formula, system, functional, remark, quadrupole coupling C_Q of ⁷¹Ga [MHz], field-gradient asymmetry η
amorphous InGaZnO4, "Ga atom (bonded to 5 O; 2.54 Å from the defect) at interstitial H (charge -1; as a hydroxyl; nearest metals Ga at 2.5 Å, In at 2.6 Å, Zn at 2.8 Å, Zn at 2.9 Å and In at 3.1 Å)", r2SCAN, "such values missed their lab check; a learned potential made the glass; it may ionize in a larger cell; metals trap two of the electrons, and in HSE06 such forms are almost never as stable as charge +1", -18.6, 0.54